Computed values

* cleavage of bromine from surface-bound SiBrI3, with SiI3 and Br both staying adsorbed, on C54-TiSi2(111) terminated by silicon: r²SCAN+rVV10//rev-vdW-DF2 (remark: the same calculation in rev-vdW-DF2 missed its lab check; only an estimate, as no saddle converged) energy barrier for the surface reaction from the adsorbed initial state 0.28 eV, saddle-point energy with respect to the gaseous reactant -0.42 eV
* the reaction COOH* → CO* + OH* on Si-terminated TaSi2(10-12): r²SCAN+rVV10//rev-vdW-DF2 (remark: the same calculation in rev-vdW-DF2 missed its lab check; the surface itself rearranges) energy barrier for the surface reaction from the adsorbed initial state 0.95 eV
* CHNC(CH3)NC(a) → CNC(CH3)NC(a) + H(a) on the Co(0001) facet: r²SCAN+rVV10//rev-vdW-DF2 (remark: the same calculation in rev-vdW-DF2 missed its lab check) energy barrier for the surface reaction from the adsorbed initial state 0.12 eV
* elementary step Al(C2H5)2F* → Al(C2H5)F* + C2H5* on CoAl(110) with mixed Al/Co termination: r²SCAN+rVV10//rev-vdW-DF2 (remark: the same calculation in rev-vdW-DF2 missed its lab check; the slab's lower magnetic state isn't used) energy barrier for the surface reaction from the adsorbed initial state 0.01 eV, saddle-point energy with respect to the gaseous reactant -2.09 eV
* the reaction AlH(CH3)2Cl* → AlH(CH3)Cl* + CH3* on Al-terminated γ-TiAl(110): rev-vdW-DF2 (remark: this method missed its lab check; a bond is so stretched that an adsorbate may be little more than its pieces; a lower path, on which other bonds change too, may exist; further bonds break past the saddle) energy barrier for the surface reaction from the adsorbed initial state 0.30 eV
* SiH3OC(CH3)(CHC(CH3)(O))* → acac* + SiH3* on Mo(321), acac: acetylacetonate: RPBE//rev-vdW-DF2 (remark: a lower, chelated state may have been missed; it probably has a faster way to split) energy barrier for the surface reaction from the adsorbed initial state 0.45 eV
* elementary step Ti(NH2)Br3* → TiBr3* + NH2* on TiN(100) with mixed N/Ti termination: r²SCAN+rVV10//rev-vdW-DF2 (remark: the same calculation in rev-vdW-DF2 missed its lab check) energy barrier for the surface reaction from the adsorbed initial state 1.74 eV
* SiF3* ⟶ SiF2* + F* dissociation on the mixed Ru/Si-terminated (110) facet of RuSi (CsCl type): rev-vdW-DF2 (remark: this method missed its lab check) energy barrier for the surface reaction from the adsorbed initial state 0.88 eV
* CH3N(C)CH2(a) → CH3N(C)CH(a) + H(a) on the Ru(0001) facet: optB88-vdW//rev-vdW-DF2 (remark: the same calculation in rev-vdW-DF2 missed its lab check) energy barrier for the surface reaction from the adsorbed initial state 0.74 eV
* dissociation of adsorbed CH3 into CH2* and H* on Al-terminated Al3Ta(110): optB88-vdW//rev-vdW-DF2 (remark: the same calculation in rev-vdW-DF2 missed its lab check) energy barrier for the surface reaction from the adsorbed initial state 1.65 eV
* the reaction ScCpCl* → ScCl* + (Cp)* on Al/Sc-terminated Al3Sc(111): optB88-vdW//rev-vdW-DF2 (remark: the same calculation in rev-vdW-DF2 missed its lab check; DFT didn't follow the whole path) energy barrier for the surface reaction from the adsorbed initial state 1.67 eV
* splitting of CCHCHCCHCO* into co-products CHCCHCHC* and CO* on the (111) face of iridium: rev-vdW-DF2 (remark: this method missed its lab check) energy barrier for the surface reaction from the adsorbed initial state 0.47 eV
* carbon-depositing step CH2C* → CH2* + C* on mixed cobalt/silicon-terminated CoSi(100): RPBE//rev-vdW-DF2 energy barrier for the surface reaction from the adsorbed initial state 1.94 eV
* reaction Mo((CH3)3CNH)(NH3)* → Mo((CH3)3CN)(NH3)* + H* on Mo/N-terminated β-Mo2N(001): rev-vdW-DF2 (remark: this method missed its lab check; the program warned about an electronic state; the barrier may be too low, as DFT didn't follow the whole path) energy barrier for the surface reaction from the adsorbed initial state 1.06 eV
* Ta(CH3O)(NH)* dissociation into Ta(NH)* + CH3O* on the nitrogen-terminated (10-11) surface of ε-TaN: rev-vdW-DF2 (remark: this method missed its lab check) energy barrier for the surface reaction from the adsorbed initial state 0.97 eV
* SiBrI* → SiBr* + I* on the Si-terminated tetragonal MoSi2(112) surface: RPBE//rev-vdW-DF2 energy barrier for the surface reaction from the adsorbed initial state 0.07 eV
* surface dissociation step CH2N* + * → HCN* + H* on Al/Rh-terminated RhAl(110): rev-vdW-DF2 (remark: this method missed its lab check) energy barrier for the surface reaction from the adsorbed initial state 1.10 eV
* scission of SiH3Cl* into SiH3* and Cl* on the (100) face of the δ phase of Ni2Si terminated by Ni (axes b < a < c): rev-vdW-DF2 (remark: this method missed its lab check; the barrier may be too low, as DFT didn't follow the whole path; it probably has a faster way to split) energy barrier for the surface reaction from the adsorbed initial state 0.60 eV, saddle-point energy with respect to the gaseous reactant -1.24 eV
* reaction Al(N(CH3)2)I2* → Al(N(CH3)2)I* + I* on Al-terminated θ-CuAl2(001): r²SCAN+rVV10//rev-vdW-DF2 (remark: the same calculation in rev-vdW-DF2 missed its lab check) energy barrier for the surface reaction from the adsorbed initial state 0.23 eV, saddle-point energy with respect to the gaseous reactant -2.33 eV
* CHNH(a) → HCN(a) + H(a) on the Rh(111) facet: RPBE//rev-vdW-DF2 energy barrier for the surface reaction from the adsorbed initial state 1.18 eV
* reaction Al(C2H5)* → Al* + C2H5* on Al-terminated RuAl(100): rev-vdW-DF2 (remark: this method missed its lab check) energy barrier for the surface reaction from the adsorbed initial state 0.14 eV
* splitting of Al(CH3)2I* into co-products Al(CH3)I* and CH3* on the (111) face of copper: rev-vdW-DF2 (remark: this method missed its lab check) energy barrier for the surface reaction from the adsorbed initial state 0.65 eV, saddle-point energy with respect to the gaseous reactant -0.99 eV
* dissociation of adsorbed NH into H and N adatoms on Si-terminated IrSi(011) (lattice constants b < a < c): RPBE//rev-vdW-DF2 energy barrier for the surface reaction from the adsorbed initial state 1.58 eV
* reaction CN* → C* + N* on Si-terminated MnP-type RhSi(011) (axes b < a < c): rev-vdW-DF2 (remark: this method missed its lab check; the barrier may be too low, as DFT didn't follow the whole path) energy barrier for the surface reaction from the adsorbed initial state 3.24 eV
* the reaction CO* → C* + O* on Al-terminated Al3Ti(110): rev-vdW-DF2 (remark: this method missed its lab check) energy barrier for the surface reaction from the adsorbed initial state 0.69 eV, saddle-point energy with respect to the gaseous reactant -0.58 eV
* the reaction SiCl(CH3)2* → Si(CH3)2* + Cl* on Ni(111): optB88-vdW//rev-vdW-DF2 (remark: the same calculation in rev-vdW-DF2 missed its lab check) energy barrier for the surface reaction from the adsorbed initial state 0.07 eV
* dissociation of adsorbed CH2CHC into CHCHC* and H* on Si-terminated NiSi2(111): rev-vdW-DF2 (remark: this method missed its lab check) energy barrier for the surface reaction from the adsorbed initial state 1.43 eV
* SiF3I(ads) → SiF3(ads) + I(ads) on NiSi(010) (Ni/Si termination, b < a < c): rev-vdW-DF2 (remark: this method missed its lab check) energy barrier for the surface reaction from the adsorbed initial state 0.26 eV, saddle-point energy with respect to the gaseous reactant -0.14 eV
* reaction Pt(CH3)3(Cp)* → Pt(CH3)3* + (Cp)* on Si-terminated PtSi(011) (axes b < a < c): rev-vdW-DF2 (remark: this method missed its lab check; the path may rise further; only an estimate, as no saddle converged) energy barrier for the surface reaction from the adsorbed initial state 0.75 eV, saddle-point energy with respect to the gaseous reactant -0.08 eV
* NH3(a) → NH2(a) + H(a) on the Pt(111) facet: RPBE//rev-vdW-DF2 energy barrier for the surface reaction from the adsorbed initial state 1.41 eV, saddle-point energy with respect to the gaseous reactant 0.79 eV